r²SCAN+rVV10 predicts that an unsupported 6-cation-layer Hf0.5Zr0.5O2 (100) slab cleaved from the antipolar Pbca phase (indices based on a 10.0 × 5.2 × 5.1 Å unit cell, layered Hf/Zr ordering, 1 adsorbed HCl per face, 27 Å² surface cell) (remark: not checked against measurements) has a percent change in the distance between cation planes 1 and 2 with respect to the bulk (counting inward from each surface and averaging the two) of 0.4 %, a percent change in the distance between cation planes 2 and 3 with respect to the bulk (counting inward from each surface and averaging the two) of 0.1 % and a percent change in the distance between cation planes 3 and 4 with respect to the bulk (counting inward from each surface and averaging the two) of 0.0 %.
r²SCAN+rVV10 gives a free-standing (011) film of 8 cation layers cut from polar orthorhombic (Pca21) HfO2 (polar axis c, with 1 × (3 O replaced by 2 N) on each face per 37 Å² cell) (remark: not checked against measurements) an interlayer relaxation between cation layers 1 and 2 relative to the bulk (numbered from the positive polar surface) of -9.1 %, an interlayer relaxation between cation layers 2 and 3 relative to the bulk (numbered from the positive polar surface) of 0.8 %, an interlayer relaxation between cation layers 3 and 4 relative to the bulk (numbered from the positive polar surface) of -4.7 %, an interlayer relaxation between cation layers 4 and 5 relative to the bulk (numbered from the positive polar surface) of 2.9 %, an interlayer relaxation between cation layers 5 and 6 relative to the bulk (numbered from the positive polar surface) of 2.4 % and an interlayer relaxation between cation layers 6 and 7 relative to the bulk (numbered from the positive polar surface) of -2.5 %.